formula; symmetry; system; functional; remark; result
SnGaIr₂Sr; Cmme; Pb substituting for Sn (Pb_Sn), substituted fraction x = 1/6; r2SCAN; -; N(E) within ~0.4 eV of E_F 0.414 states/eV per atom
BiCdSr₂Sb; Cmc2₁; -; GLLB-SC; -; average electron effective mass 0.06 mₑ
(010)-oriented Au₅Ta surface; Amm2; 5.6 Å thin film; HSE06; -; computed band-gap energy 0.00 eV
(010)-oriented Zn₃SeTe₂ surface; Cc; 18.8 Å thin film; LDA; -; electron affinity (EA) 4.06 eV
In₂ZnMg₃; P4/mmm; neutral In vacancy (V_In), 24-atom cell, μ_i = μ_i(pure element); r2SCAN; -; defect formation enthalpy ΔH_f 0.92 eV
Rh₃Ti₂Mg; P4/mmm; Pd substituting for Rh (Pd_Rh) (next to 4 Mg, 6 Rh and 4 Ti), substituted fraction x = 1/12; vdW-DF-cx; -; N(E) within ~0.4 eV of E_F 0.847 states/eV per atom
ZrCu₂Cs₂Te₄; C222; Hf substituting for Zr (Hf_Zr), substituted fraction x = 1/4; HSE06; -; substitution energy 0.21 eV
WRh3; Pmmn; (001) surface, 9.5 Å film; r²SCAN+D3(BJ)+SOC; doubtful: it includes the strain energy of another functional's geometry; E_surf 3.15 J/m^2
Ga₄CuRh₃Sr₂; P4̄m2; neutral Ga antisite on the Rh site (Ga_Rh) (5-fold site), supercell of 30 atoms; HSE06; -; N(E) within ~0.4 eV of E_F 0.411 states/eV per atom
AlGaSeS; P3̄m1; neutral Ga vacancy (V_Ga), 32-atom cell, μ_i = μ_i(pure element); r²SCAN+D3(BJ); doubtful; defect formation enthalpy ΔH_f 1.69 eV
TaNb3As4Se4; C2; -; HSE06; doubtful: the cell and its end members may not have kept one structure; formation energy referenced to the Immm phases of TaAsSe and NbAsSe -1.023 meV/atom
AlZnAgTe₃; P1; -; HSE06; doubtful; reciprocal of the direction-averaged inverse hole effective mass 0.619 mₑ